Compound, Space group, Case, Theory, Remark, Result
non-crystalline silicon oxycarbide containing 9 atom % C but no H (simulation cell Si42C10O64), -, "one Ar atom, at the minimum-energy site of one simulation cell, centre 3.38 Å from the closest atom of the guest-free glass, closest contact Ar···O = 3.39 Å", r2SCAN on r2SCAN+rVV10 geometries, not checked against measurements; the glass is a bond-switching model, "solution energy (relative to the free gas, negative if bound) -0.08 eV"
interstitially incorporated Cu in amorphous InGaZnO4, -, "total charge +1, EF halfway between the band edges, sample mean over cells with the metal at each cell's lowest-energy site", HSE06 on r2SCAN geometries, not checked against measurements; a learned potential made the glass, solution energy relative to an isolated Cu atom -3.83 eV
IrO2, "P42/mnm, no. 136", "fluorine in an interstitial position, most stable position, F coordination: 2 Ir + 6 O, F precursor: HF, by-product: H2", RPBE on rescaled r2SCAN geometries, not checked against measurements, solution energy without ZPE correction 5.05 eV; solution energy with zero-point vibrational energy (ZPVE) evaluated at the r2SCAN level 5.02 eV
vitreous Ta2O5, -, "one H2O molecule, at the minimum-energy site of one simulation cell, centre 2.08 Å from the closest atom of the guest-free glass, closest contact H···O = 1.52 Å", PBE0-D3(BJ) on r2SCAN+rVV10 geometries, "not checked against measurements; a learned potential made the glass; for the intact gas, which may also react with the glass", "solution energy (relative to the free gas, negative if bound) -1.26 eV"
an extra Co atom in amorphous CaMgSi2O6, -, "charge +1, Fermi level at mid-gap, mean over cells' lowest sites", DD-PBE0 on r2SCAN geometries, not checked against measurements; a learned potential made the glass; the glass settled further in some cells, solution energy relative to an isolated Co atom -2.63 eV
"amorphous Si36N22C28H54 (SiCN:H, [H] = 39 at.%)", -, "one He atom, at the minimum-energy site of one simulation cell, centre 3.08 Å from the closest atom of the guest-free glass, closest contact He···H = 3.09 Å", rev-vdW-DF2 on r2SCAN+rVV10 geometries, not checked against measurements; the glass is a bond-switching model, "solution energy (relative to the free gas, negative if bound) -0.05 eV"
Pt, Fm-3m, "interstitial N, most stable site, N next to 4 Pt, N taken from N2 gas", r2SCAN+rVV10 on rescaled r2SCAN geometries, "the same calculation in r2SCAN missed its lab check on heats of solution; run without spin, though r2SCAN would give the crystal moments", solution energy without ZPE correction 1.93 eV; solution energy with zero-point vibrational energy (ZPVE) evaluated at the r2SCAN level 1.97 eV
interstitially incorporated Ge in amorphous Al2O3, -, "total charge +1, EF halfway between the band edges, sample mean over cells with the metal at each cell's lowest-energy site", PBEsol on r2SCAN geometries, not checked against measurements; a learned potential made the glass, solution energy relative to bulk Ge 2.14 eV; solution energy relative to an isolated Ge atom -2.01 eV